Simulation summary

compound; space group; theory; result
BaMg3Sn2; C2/m, No. 12; r2SCAN meta-GGA; "average Bader charge of Ba 1.26 e; average Bader charge of Mg 1.28 e; average Bader charge of Sn -2.55 e"
Zn2NCl; I-42d, No. 122; r2SCAN + spin-orbit coupling; "SOC-induced valence-band spin splitting 0.00 meV; SOC-induced conduction-band spin splitting 0.00 meV"
La2YCo2; C2/c; r2SCAN meta-GGA; "average Bader charge of La 0.93 e; average Bader charge of Y 1.23 e; average Bader charge of Co -1.54 e"
Fe2IrPt2; Immm, No. 71; r2SCAN meta-GGA; "density of states at the Fermi level with spin-orbit coupling 0.58 per eV per atom; atomization energy per atom with SOC 5.39 eV/atom"
SmCo4B4; P4_2/n, No. 86; r2SCAN meta-GGA; "electric field gradient Vzz at Co 2.01 ×10²¹ V/m²; EFG asymmetry parameter η at the Co site 0.99; Co quadrupolar coupling constant CQ (absolute value) 20.4 MHz; maximum cobalt nuclear quadrupole resonance (NQR) frequency 3.91 MHz; electric field gradient Vzz at B 1.19 ×10²¹ V/m²; EFG asymmetry parameter η at the B site 0.52"
Sr2Pt4CuSb3; P-4m2, No. 115; r2SCAN meta-GGA; "unscreened Drude plasma frequency ħω_p 4.19 eV; lowest bare plasma energy over all polarisations 3.10 eV; ħω of the lowest plasmon 13.39 eV; −ε′/ε″ (633 nm) 0.19; fraction of incident sunlight absorbed by an opaque specimen 46 %; fraction of daylight transmitted by a 10-nm-thick film 36 %"
LaBiO4; I4_1/a, No. 88; r2SCAN + spin-orbit coupling; "SOC-induced valence-band spin splitting 0.00 meV; spin-splitting parameter α of the valence band 0.00 eV Å; SOC-induced conduction-band spin splitting 0.00 meV; spin-splitting coefficient αCB 0.00 eV Å"
Ru2AlAs; P4/mmm, No. 123; r2SCAN meta-GGA; "average atomic basin volume of ruthenium from Bader analysis 17.5 Å3; average atomic basin volume of aluminum from Bader analysis 5.1 Å3; average atomic basin volume of arsenic from Bader analysis 13.7 Å3"